1. O vacancy holding two H in amorphous In-Ga-Zn oxide (In:Ga:Zn = 4:2:3): HSE06 (relaxed in HSE06) (remark: a learned potential made the glass; not checked against measurements; in r2SCAN it would probably ionise first at some sites; a larger cell would probably lower r2SCAN's barrier at most sites) standard deviation over sites of the lowest single-hop barrier (charge 0, from two H on metals to H2) 0.32 eV
2. β-ZrF₄ (100) facet, reaction Zr(acac)2* + F* + Hacac(g) → Zr(acac)3* + HF(g) at a top Zr atom (originally bonded to 6 F), surface area of 1.54 nm² per cell: HSE06-D3(BJ)//r2SCAN+rVV10 (remark: not checked against measurements; a state may be metastable; crowded by its periodic images) reaction energy of the ligand's uptake 0.34 eV
3. LaRu2Ge2 in I4/mmm, r2SCAN structure: LAK ballistic conductance per area (across the (001) plane) 0.596 ×10¹⁵ S/m², ballistic conductance per area (across the (100) plane) 0.335 ×10¹⁵ S/m², ballistic conductance per area (across the (110) plane) 0.357 ×10¹⁵ S/m², ballistic conductance per area (across the (101) plane) 0.394 ×10¹⁵ S/m², ballistic conductance per area (across the (111) plane) 0.365 ×10¹⁵ S/m²
4. a-SiO₂ with 4.1 OH/nm², etch step (*O)Si(OH)3 + H2O(g) → *OH + Si(OH)4(g) (H2O breaking the last Si-O back bond; once the site has reacted with 1 H2O), starting geometry around one Si atom: Si-O bonds of 1.61, 1.62, 1.63 and 1.64 Å, in a cell of 1.45 nm²: RPBE//r2SCAN+rVV10 (remark: not checked against measurements; one patch of a glass that a learned potential made; one site of one small amorphous model; the surface is metastable, as it has a lower form) adsorption energy before reaction (negative if bound) -0.35 eV, reaction energy (from the separated reactants to the separated products) -0.17 eV, reaction energy (from the separated reactants to the separated products, at the best site found) -0.26 eV, reaction energy (from the separated reactants to the adsorbed products, before desorption) -0.37 eV, desorption energy of the gaseous product 0.20 eV
5. perovskite-type SrTiO₃ in which calcium replaces 4 of the strontium atoms in 8 formula units, one quasi-random cell, (001) film clamped to the lattice of SrMoO3, space group Pm, pseudocubic axes a ≤ b: GGA-PBEsol (remark: not checked against measurements; for one orientation of the dopants) lattice constant a 3.951 Å, lattice constant b 3.951 Å, lattice constant c 3.781 Å, volume per formula unit 59.03 Å³
6. H_i in a-Ga-Zn-O (Ga:Zn = 1:1), EF at CBM, ½H₂ as reference state, 162-atom structure no. 2: r²SCAN (remark: a learned potential made the glass; not checked against measurements) formation energy at the most stable site (charge -1, counting only the hydride at -1) -0.01 eV
7. amorphous In-Ga-Zn oxide (In:Ga:Zn = 3:2:1), O atom (bonded to 2 In and 1 Ga at 1.85 to 2.12 Å), defect-free, quenched sample 2: r2SCAN with semicore states (remark: such values missed their lab check; a learned potential made the glass) quadrupole coupling C_Q of ¹⁷O 4.30 MHz
8. gas-phase dissociative electron attachment e⁻ + Zr(MeCp) → Zr + MeCp⁻: r2SCAN-D4//ωB97X-D3(BJ) (remark: not checked against measurements; a ground state's spin is unsure; an atom's spin-orbit lowering may be too small) thermochemical threshold energy at 0 K 2.69 eV